Computed values

crystal  space group  system  method  remark  smallest-magnitude principal value of the ¹⁷⁷Hf hyperfine tensor [MHz]  intermediate-magnitude principal value of the ¹⁷⁷Hf hyperfine tensor [MHz]  principal component of A(¹⁷⁷Hf) with the largest absolute value [MHz]
polar orthorhombic HfO2  Pca21, orthorhombic  N–Sc complex (N(O)–Sc(Hf)), charge +1, spin 1/2, on the O site with 3 Hf at a mean 2.10 Å, about C1 symmetry, nucleus: Hf with 7 O at 2.09 to 2.29 Å, 3.08 Å from the atom with the most spin  DFT-HSE06  the electron may be partly the host's own; the isotropic part lacks core polarization  23.6  23.7  30.9
ordered Hf0.5Zr0.5O2  Pc, monoclinic  Ga–vacancy complex (Ga(Hf)–Vac(O)), polar orthorhombic phase, Hf and Zr in alternate (001) planes, charge 0, spin 1/2, on the O site with 2 Hf and 1 Zr at a mean 2.11 Å, about C1 symmetry, nucleus: Hf with 6 O at 2.00 to 2.23 Å, 3.97 Å from the atom with the most spin  DFT-HSE06  this charge is never the stable one; the isotropic part lacks core polarization  7.52  8.11  14.4
HfSiO4  I41/amd, tetragonal  P–vacancy complex (P(Si)–Vac(Si)), charge 0, spin 1/2, about C1 symmetry, nucleus: Hf with 8 O at 1.96 to 2.41 Å, 3.18 Å from the atom with the most spin  DFT-HSE06  the isotropic part lacks core polarization  -5.09  -5.25  -5.86